Computed values

DFT (PBE) predicts that RbMg4YSb4 (P2/m, No. 10) has a volume per atom of 30.4 Å³/atom.

MACE-MPA-0+D3(BJ) (machine-learned potential) predicts that an Ag-for-Sn substitution (site 2 of 2) in Cu2Cd3Sn3O8 (C2, No. 5) (on 1 of 6 sublattice sites) has a ΔE_sub of 0.98 eV.